Simulation summary

When MnAlB [C2/m] (+2.4% (001) biaxial strain) is calculated with HSE06 hybrid DFT, the calculated minimum direct band gap is 1.024 eV, the total energy per atom referenced to zero strain is 13.69 meV per atom and the mean in-plane normal stress in the tension-positive convention is 8.692 GPa.

When C28H16S2 [P21/c] (at p = 1.5 GPa) is calculated with r2SCAN+D3(BJ), the calculated minimum direct band gap is 2.124 eV.

We ran GW (G0W0@r2SCAN) on C10H8N2S2 [P21/c] and found that its calculated minimum direct band gap is 5.147 eV.

When BeCdSiO4 [I-4] is calculated with DD-RSH-CAM, the calculated minimum direct band gap is 7.285 eV.

When SrPbTeO6 [P312] is calculated with rSCAN, the calculated minimum direct band gap is 2.438 eV.

When Mg6O5Se [C2/m] is calculated with DFT (PBEsol), the calculated minimum direct band gap is 2.716 eV.

We ran HISS on ScTlS2 [R-3m] and found that its calculated minimum direct band gap is 3.082 eV and its harmonic mean of the directional hole effective masses is 0.317 m_e.

When C12H12S4 [C2/m] (at p = 4.5 GPa) is calculated with rVV10, the calculated minimum direct band gap is 1.615 eV.

We ran DD-r2SCANH+SOC on Na2UO4 [Pbam] (shear strain of +1.5% between the [010] and [100] directions) and found that its calculated minimum direct band gap is 4.865 eV.

We ran HSE06 hybrid DFT on LaSH [P-6m2] (at p = 6 GPa) and found that its calculated minimum direct band gap is 3.328 eV and its harmonic mean of the directional hole effective masses is 0.371 m_e.

When V4Co5Bi5 [I-4] is calculated with HSE06 hybrid DFT, the calculated minimum direct band gap is 1.576 eV.

When K2AuCuSe2 [C2/m] (same cell size and shape as Rb2AuCuSe2) is calculated with PBEsol+U, the calculated minimum direct band gap is 1.770 eV.